DFT results

DFT-PBE run on ZrNbC2 [P4/mmm] (remark: doubtful: it includes the strain energy of another functional's geometry) finished: energy of mixing from ZrC and NbC in the Fm-3m structure = 4.095 meV/atom